Simulation summary

Crystal & Method & Remark & Adatom hop rate per path along the easy diffusion direction at 25 °C [s⁻¹] & Adatom hop rate per path along the easy diffusion direction at 100 °C [s⁻¹] & Adatom hop rate per path along the easy diffusion direction at 250 °C [s⁻¹] & Adatom hop rate per path along the easy diffusion direction at 400 °C [s⁻¹] \\
\hline
individual Hf atom on the (100) surface of Ag & transition-state theory on PBEsol with r2SCAN+rVV10's prefactor & the same calculation in r2SCAN+rVV10 missed its lab check on barriers & 0.16 & 69 & 69000 & 3.2e+06 \\
individual P atom on the (100) surface of Mo & transition-state theory on PBEsol & the same calculation in r2SCAN+rVV10 missed its lab check on barriers & 1.6e-16 & 9.1e-11 & 0.00034 & 1.5 \\